* 1L-Bi$_2$Te$_3$/1L-ZrS$_2$: HSE06 with a spin-orbit shift calculated energy gap of ZrS$_2$ 1.981 eV, calculated energy gap of Bi$_2$Te$_3$ 0.439 eV
* 1L-MoTe$_2$/1L-BiBrTe: HSE06 with a spin-orbit shift calculated energy gap of BiBrTe 1.226 eV, calculated energy gap of MoTe$_2$ 1.367 eV
* 1L-Bi$_2$Te$_2$Se/1L-WSe$_2$: HSE06 with a spin-orbit shift calculated energy gap of WSe$_2$ 1.720 eV, calculated energy gap of Bi$_2$Te$_2$Se 0.506 eV
* 1L-In2Se3-oct/1L-Bi$_2$Te$_2$S: HSE06 with a spin-orbit shift calculated energy gap of Bi$_2$Te$_2$S 0.576 eV, calculated energy gap of In$_2$Se$_3$-oct 1.504 eV
* 1L-BiTeI/1L-InSe: HSE06 with a spin-orbit shift calculated energy gap of InSe 2.388 eV, calculated energy gap of BiTeI 0.974 eV
* 1L-GaSe/1L-PbBi$_2$Te$_4$: HSE06 with a spin-orbit shift calculated energy gap of PbBi$_2$Te$_4$ 0.449 eV, calculated energy gap of GaSe 2.983 eV